Calculated properties

r2SCAN+rVV10 gives Cr6NiPt (Pm-3) a volume of 12 Å³ per atom. PET-OMat-S (machine-learned potential) predicts that Sr2CoPd3Zn4 (P-4m2) has a stiffness matrix element C44 of 22.16 GPa, a Poisson's ratio (Voigt–Reuss–Hill average) of 0.375, a speed of sound (longitudinal, polycrystalline) of 3.740 km s⁻¹, a transverse acoustic velocity v_T in polycrystalline form of 1.673 km s⁻¹ and a Debye temperature from elastic wave velocities of 207.7 K.